When hexagonal La2O2S [P-3m1] is calculated with GGA-PBEsol, the calculated largest energy gap near the Fermi level is 2.969 eV and the calculated electronic gap between occupied and empty levels is 2.969 eV.
We ran r²SCAN on Mg4ZnO5 [R-3m] and found that its calculated largest energy gap near the Fermi level is 4.226 eV and its calculated electronic gap between occupied and empty levels is 4.226 eV.
We ran HSE06@PBE on a neutral O vacancy (site 3 of 4) in Sn3GeO8 [Pmmm] (24-atom cell) and found that its calculated largest energy gap near the Fermi level is 1.508 eV and its calculated electronic gap between occupied and empty levels is 1.508 eV.
We ran GGA-PBE on a substitutional lead impurity at the gallium site (PbGa) (next to 1 Al and 3 Se) in a sheet of Al4 Ga2 Se3 Te3 (25% Pb doping) (remark: doubtful: the moment doesn't fit the electron count, so bands are partly filled on this k-mesh) and found that its calculated largest energy gap near the Fermi level is 0.645 eV and its calculated electronic gap between occupied and empty levels is 0.000 eV.
When ordered Ge0.75Si0.25 [P-3m1, No. 164] is calculated with mBJ, the calculated largest energy gap near the Fermi level is 0.819 eV and the calculated electronic gap between occupied and empty levels is 0.819 eV.
When Al2 As5 Ga4 P1 [P3m1, No. 156] is calculated with LDA, the calculated largest energy gap near the Fermi level is 0.703 eV and the calculated electronic gap between occupied and empty levels is 0.703 eV.
We ran r2SCAN+rVV10 on a neutral Sn vacancy in SnGeSe4 [I-4] (under +0.8% of biaxial strain in the (001) plane, 30-atom cell) and found that its calculated largest energy gap near the Fermi level is 0.989 eV and its calculated electronic gap between occupied and empty levels is 0.989 eV.
When a substitutional tellurium impurity at the chlorine site (TeCl) (next to 2 K and 4 Na) in ordered Na0.5K0.5Cl [P4/mmm, No. 123] (1/16 substitution) is calculated with HSE06@PBE, the calculated largest energy gap near the Fermi level is 2.842 eV, the calculated electronic gap between occupied and empty levels is 1.414 eV, the net spin magnetic moment per cell is 1 Bohr magnetons and the largest on-site spin moment is 0.360 Bohr magnetons.
When a neutral Te vacancy (6-fold site) in a sheet of Sc2SeTe2 (35-atom cell) is calculated with HSE03, the calculated largest energy gap near the Fermi level is 0.889 eV and the calculated electronic gap between occupied and empty levels is 0.659 eV.
We ran HSEsol on Cl3 Cs2 F3 Tl2 [R3m, No. 160] and found that its calculated largest energy gap near the Fermi level is 3.143 eV and its calculated electronic gap between occupied and empty levels is 3.143 eV.
When KLaTi2O6 [Amm2] is calculated with GGA-PBE, the calculated largest energy gap near the Fermi level is 2.111 eV and the calculated electronic gap between occupied and empty levels is 2.111 eV.
We ran HSE06@PBE on a neutral vacancy on the oxygen sublattice (VO) (site 1 of 2) in O3 Pb1 S3 Sb2 [Cm, No. 8] (supercell of 27 atoms) and found that its calculated largest energy gap near the Fermi level is 1.681 eV and its calculated electronic gap between occupied and empty levels is 1.681 eV.
We ran rVV10 on In substituting for Ge (site 2 of 2) in ScGe2SbTe5 [P3m1] (1 in 8) and found that its calculated largest energy gap near the Fermi level is 0.380 eV and its calculated electronic gap between occupied and empty levels is 0.000 eV.
We ran HSE on Ag1 Fe1 Mo2 O8 [P2, No. 3] (remark: not the ground state) and found that its calculated largest energy gap near the Fermi level is 1.690 eV, its calculated electronic gap between occupied and empty levels is 1.690 eV and its largest on-site spin moment is 3.943 Bohr magnetons.
When a substitutional aluminum impurity at the germanium site (AlGe) in melilite-type Ba2ZnGe2O7 (1/4 substitution) is calculated with GGA-PBEsol, the calculated largest energy gap near the Fermi level is 3.204 eV and the calculated electronic gap between occupied and empty levels is 0.000 eV.
We ran LDA on C2 Hf1 Si1 [P63mc, No. 186] and found that its calculated largest energy gap near the Fermi level is 0.977 eV and its calculated electronic gap between occupied and empty levels is 0.977 eV.